Simulation summary

crystal; space group; case; theory; remark; result
L10 FePd(110) surface; -; 9.4 Å thick film; DFT-PBE; doubtful: it includes the strain energy of another functional's geometry; E_surf 1.81 J m-2
Cd8Se5Te3; Cm; neutral Cd vacancy (site 7 of 8), 32-site supercell; DFT-PBE; -; "calculated largest eigenvalue gap in the neighborhood of the Fermi level 0.694 eV; calculated electronic gap between occupied and empty levels 0.000 eV"
Ag3Cu3Sn2; Pmm2; neutral Sn vacancy (site 2 of 2), under -0.75% of biaxial strain in the (100) plane (on the ordered crystal's own axes), 32-atom cell; DFT (LDA); -; N(E) within ~0.4 eV of E_F 0.282 states/eV per atom
InAl3N4; Pm; Sc atom occupying an In lattice site, 1 out of 4; DFT-PBE; -; "unit-cell parameter a 5.205 Å; lattice parameter b 3.212 Å; unit cell dimension c 5.638 Å; avg. dopant–NN distance (4 neighbors) 2.071 Å; change in average atomic volume -0.671 %"